Co2 Mg1 Si1 in Fm-3m, cubic / PBEsol+SOC / N(E) within ~0.2 eV of E_F: 0.534 states/eV per atom
Ga1 Ti6 Zn1 in Pm-3, cubic, (001) plane strained biaxially by +4.5% / DFT-r2SCAN / N(E) within ~0.2 eV of E_F: 1.019 states/eV per atom / energy relative to the unstrained structure: 46.62 meV atom⁻¹ / mean in-plane stress (negative in compression): 9.783 GPa
Ag1 Pd1 Zr1 in I4mm, tetragonal / DFT-HSE06 / N(E) within ~0.2 eV of E_F: 0.314 states/eV per atom / average Fermi velocity: 6.349 10⁵ m/s
Cu1 Ge6 Y2 in Amm2, orthorhombic, uniaxial strain ∥ [010]: +2% / DFT-r2SCAN / N(E) within ~0.2 eV of E_F: 0.233 states/eV per atom / energy relative to the unstrained structure: 3.071 meV atom⁻¹ / uniaxial stress (+ tensile, − compressive): 2.636 GPa
Ac1 Br1 Fe1 O6 in P312, trigonal / rSCAN (remark: doubtful: the average over energy may be far from the value at the Fermi level itself, and can even change the other way) / N(E) within ~0.2 eV of E_F: 0.265 states/eV per atom
S3 Sc2 Y1 in P-3m1, trigonal / DFT-PBEsol / N(E) within ~0.2 eV of E_F: 0.476 states/eV per atom / Hill shear modulus: 55.80 GPa / Young's modulus (Voigt–Reuss–Hill average): 142.7 GPa / stiffness matrix element C11: 177.9 GPa / stiffness matrix element C12: 55.87 GPa / stiffness matrix element C13: 87.58 GPa
L21 MnIr2Si / DFT-r2SCAN / N(E) within ~0.2 eV of E_F: 0.282 states/eV per atom / average Fermi velocity: 4.875 10⁵ m/s / spin polarisation of the electronic states near the Fermi level: 99.81 % / highest spin moment of any atom: 3.830 μB
Co1 La1 in P63/mmc, hexagonal / HLE17 (remark: doubtful: the run may have ended in a false, metastable or unconverged electronic or spin state) / N(E) within ~0.2 eV of E_F: 1.288 states/eV per atom / average Fermi velocity: 1.620 10⁵ m/s / spin polarisation of the electronic states near the Fermi level: -63.91 % / highest spin moment of any atom: 0.899 μB
ordered Zr0.5Ti0.5Se2 in P2/m, monoclinic / vdW-DF / N(E) within ~0.2 eV of E_F: 0.136 states/eV per atom
Cd3MgO in Pm-3m / DFT-HSE06 / N(E) within ~0.2 eV of E_F: 0.346 states/eV per atom / stiffness matrix element C11: 60.51 GPa / stiffness matrix element C12: 61.51 GPa / stiffness matrix element C44: 16.34 GPa
Nb1 Se1 Si1 in P4/nmm, tetragonal, +1.6% biaxial strain in (001), no Poisson relaxation / LDA (VWN) / N(E) within ~0.2 eV of E_F: 0.443 states/eV per atom
Cr1 Pd1 Te4 in P2/m, monoclinic / r2SCAN+rVV10 / N(E) within ~0.2 eV of E_F: 0.359 states/eV per atom / spin polarisation of the electronic states near the Fermi level: 11.51 % / highest spin moment of any atom: 3.152 μB
Ni4Pt3 in Imm2, on the lattice of Rh4Pt3 / DFT-PBEsol / N(E) within ~0.2 eV of E_F: 1.704 states/eV per atom / spin polarisation of the electronic states near the Fermi level: -70.42 % / highest spin moment of any atom: 0.795 μB
LiZrPd2 in P63/mmc / WC / N(E) within ~0.2 eV of E_F: 0.503 states/eV per atom
Co5 Cr1 in P4/mmm, tetragonal / mBEEF / N(E) within ~0.2 eV of E_F: 0.679 states/eV per atom / spin polarisation of the electronic states near the Fermi level: -22.61 % / highest spin moment of any atom: 1.817 μB
N1 Nb2 in I41/amd, tetragonal / DFT-PBEsol / N(E) within ~0.2 eV of E_F: 0.538 states/eV per atom